Simulation summary

compound & space group & case & theory & remark & top zone-centre optical mode [1/cm] \\
\hline
A15 Ti3Hg & Pm-3n, No. 223 & - & HISS & without LO-TO splitting & 356 \\
rhombohedral CdB2PbO6 & R-3, No. 148 & +1.2% isotropic strain within the (10-10) plane & DFT-PBEsol & without LO-TO splitting & 1206 \\
rhombohedral CuF3 & R-3c, No. 167 & +2.4% isotropic strain within the (10-10) plane & DFT-r2SCAN & without LO-TO splitting & 572 \\
monoclinic CsLi2Au3Br6 & C2/m, No. 12 & - & DFT-PBEsol & without LO-TO splitting & 282 \\
Lu2AsTe & R3m & - & SevenNet-0 (machine-learned potential) & without LO-TO splitting & 173 \\
trigonal B4P3Sb & P3m1, No. 156 & ε = +1% along [1-100], all other strain components zero & DFT-PBEsol & without LO-TO splitting & 785 \\
tetragonal WAu2Ag & P4/mmm, No. 123 & - & PET-MAD-S 1.6 (machine-learned potential) & without LO-TO splitting & 151 \\
V4CrMn & P4/mmm & - & DFT-PBEsol & without LO-TO splitting & 334 \\
orthorhombic Ga3AlP2Sb2 & Cmm2, No. 35 & +3% uniaxial deformation along [001] & DFT-r2SCAN & without LO-TO splitting & 383 \\
tetragonal Li4HfS4 & I-42m, No. 121 & - & SevenNet-l3i5 (machine-learned potential) & without LO-TO splitting & 433 \\
cubic TaMo & Fd-3m, No. 227 & - & DFT-PBEsol & without LO-TO splitting & 231 \\
monoclinic Ta2Li & P21/m, No. 11 & pressurized to 15 GPa & CHGNet 0.3.0 (machine-learned potential) & doubtful: it relaxed to a cell whose proportions differ from the given one's by over 8%; without LO-TO splitting & 428 \\
tetragonal Sr4SnTe5 & I4/mmm, No. 139 & ε = +1.5% along [001], all other strain components zero & DFT-r2SCAN & without LO-TO splitting & 133 \\
cubic Ru3Pt & Pm-3m, No. 221 & - & DFT-HSE06 & without LO-TO splitting & 193 \\
trigonal NiCu3Al2 & P-3m1, No. 164 & - & DFT-PBEsol & without LO-TO splitting & 317 \\
trigonal SnWS2Te2 & P3m1, No. 156 & - & rVV10 & without LO-TO splitting & 350 \\
tetragonal Ni3FeAl4 & P4/mmm, No. 123 & - & HSE12s & without LO-TO splitting & 425 \\
monoclinic TaNb3BiN3 & Cm, No. 8 & - & DFT-r2SCAN & without LO-TO splitting & 579 \\
hexagonal TiCu2 & P6/mmm, No. 191 & - & DFT-PBEsol & without LO-TO splitting & 249 \\
O1-NiO2 & P-3m1, No. 164 & [11-20]–[0001] shear strain: +3% & HSE06+D3 & without LO-TO splitting & 710 \\
tetragonal BaHgF4 & P4/mmm, No. 123 & - & DFT-PBEsol & without LO-TO splitting & 351 \\
trigonal Ac2O3 & P-3m1, No. 164 & pressurized to 4 GPa & DFT-PBEsol & without LO-TO splitting & 427 \\
monoclinic IO2F & Cc, No. 9 & +1% isotropic strain within the (010) plane & r2SCAN+D3(BJ) & doubtful: it relaxed to a cell whose proportions differ from the given one's by over 8%; without LO-TO splitting & 891 \\
RuNi2Cu & P-6m2 & +0.5% biaxial strain in the (11-20) plane & PET-OMat-S (machine-learned potential) & without LO-TO splitting & 269 \\